Computed values

DD-PBE0 on HSE06 geometries gives Ta on Hf's site in HfO2 in Pca21 (charge 0, spin 1/2, about C1 symmetry) (remark: the electron may be partly the host's own) a total hafnium spin population of 0.06 electrons, a total oxygen spin population of 0.24 electrons and a total tantalum spin population of 0.70 electrons.